Simulation summary

1. trigonal Ni-Zn-Sn compound Ni3Zn2Sn (P-3m1), +1.2% shear strain between [11-20] and [0001]: GGA-PBEsol theoretical bandgap 0.00 eV
2. orthorhombic Ta-Rh-Co-Al compound TaRh3Co3Al (Amm2), +0.75% shear strain between [001] and [010]: r²SCAN theoretical bandgap 0.00 eV
3. trigonal Ni-Ti compound NiTi (P-3), +3.38% shear strain between [0001] and [1-100]: HSE theoretical bandgap 0.00 eV; vs lab value: unstrained NiTi (austenite, Pm-3m): band gap 0 eV (metallic, no gap)
4. rhombohedral Cu-Zn-Ga compound Cu4ZnGa3 (R-3m), on the lattice of Co4ZnGa3: r²SCAN theoretical bandgap 0.00 eV
5. hexagonal Zr-Pd-Ni-Al compound Zr3Pd2NiAl3 (P-62m), -0.5% uniaxial strain along [11-20]: r²SCAN theoretical bandgap 0.00 eV
6. tetragonal Ta-V-Mo compound TaV2Mo3 (I4/mmm), on the lattice of TaNb2Mo3: optB88-vdW theoretical bandgap 0.00 eV
7. cubic rubidium indium bismuth bromide (Rb2InBiBr6) (Fm-3m): GW (G0W0 from r2SCAN) theoretical bandgap 1.63 eV
8. LiCuZnHfS4 (P222), +1% uniaxial strain along [010]: HSE theoretical bandgap 2.49 eV